Simulation summary

At the PBEsol on HSE06 geometries level, substitutional rhenium on the silicon site in β-Si₃N₄ (P6₃/m) (charge 0, spin 1/2, about Cs symmetry) shows a net spin on all the N atoms of 0.31 electrons, a net spin on all the Re atoms of 0.64 electrons and a net spin on all the Si atoms of 0.06 electrons.